Simulation summary

crystal & symmetry & system & method & remark & highest optical phonon frequency at Γ [1/cm] \\
\hline
Ti4CuNi & P4/mmm, #123 & - & HSE & without LO-TO splitting & 325 \\
CsGeSbBr6 & P312, #149 & - & GGA-PBEsol & without LO-TO splitting & 192 \\
LaLuO3 (lanthanum lutetium oxide) & P3m1, #156 & - & GGA-PBEsol & without LO-TO splitting & 516 \\
C2Cl4N3As & Cmcm, #63 & - & rVV10 & without LO-TO splitting & 1447 \\
ordered Cd0.6Hg0.4Te & Imm2, #44 & - & GGA-PBEsol & without LO-TO splitting & 151 \\
SrMgZn2In2 & P-3m1, #164 & - & HSE & without LO-TO splitting & 175 \\
C2H12Ga2N2 & P2_1/c, #14 & at 2 GPa & rVV10 & without LO-TO splitting & 3302 \\
Co3CuO & Pm-3m, #221 & - & r²SCAN & without LO-TO splitting & 586 \\
B2Al4N3As3 & Cm, #8 & - & PET-OMAD-S (machine-learned potential) & without LO-TO splitting & 1191 \\
ordered Ta0.5Nb0.5Te2 & R3m, #160 & - & rVV10 & without LO-TO splitting & 241 \\
C22H14N2 & P21/c & at 4.5 GPa & HSE06+D3(BJ) & without LO-TO splitting & 3594 \\
Cd2Nb2O7 & C2/m & - & MACE-MPA-0 (machine-learned potential) & without LO-TO splitting & 737 \\